Calculated properties

| compound | method | remark | E_form (neutral, from O2 gas) [eV] |
|---|---|---|---|
| single O adatom on 2% biaxially tensile-strained freestanding monolayer 2H-MoS2 | rev-vdW-DF2 | not checked against measurements | -0.61 |